DFT results

Fe2Ni2OsIr7 (Cmm2)
functional: HISS
magnetic moment: 0.96 μB per atom

manganese silicon telluride (P$\bar{3}$1c), at 4.5 GPa
functional: DFT (PBEsol)
remark: not the ground state
magnetic moment: 0.85 μB per atom